Crystal	System	Method	Remark	Magnetic moment summed over the atomic spheres of the HfCl₄ at 514.3 fs [μB]	Magnetic moment summed over the atomic spheres of the HfCl₄ at 625.3 fs [μB]	Magnetic moment summed over the atomic spheres of the HfCl₄ at 737.8 fs [μB]
amorphous HfO₂ loaded with 7.5 nm⁻² HCl, starting from the bare surface	recoil ejection of HfCl4 from the surface, whole HfCl₄ group kicked away from the surface along its normal, ligands shared with neighbours included, 2 Hf-Cl and 2 Cl-Hf surface bonds, Hf 2.09 Å below the topmost atom, 1.19 nm² slab cell at 0 K, single trajectory, 4.046 eV recoil	r2SCAN molecular dynamics	may be off, as the trajectory didn't conserve energy well; a learned potential made the glass	0.00	0.00	0.00